Calculated properties

(101) surface of α-cristobalite SiO2 with 4.9 Q³ silanols/nm², band of the bend of OH bonded to Ru and Si (mixed with the bend of CH bonded to two C and Ru; one mode per cell) at the reacting site after the step Ru(chd)(CO)3 → Ru(chd)(CO)2* + CO (chd = 1,3-cyclohexadiene), simulation cell of 1.6 nm²; rev-vdW-DF2 (remark: such values missed their lab check in r2SCAN+rVV10; the product may have lower forms); harmonic frequency 1037 1/cm
Si(001)-(2×1) surface terminated with hydrogen except at the reaction site, band of the Si-Si stretch of SiH2 bonded to two Si (mixed with the Si-Si stretch of SiH3 bonded to Si; one mode per cell) at the reacting site after the step Si2H6(g) → Si2H5* + H* (at the two atoms of one dimer (bare Si and bare Si)), simulation cell of 2.4 nm²; rev-vdW-DF2 (remark: the product may have lower forms); harmonic frequency 457 1/cm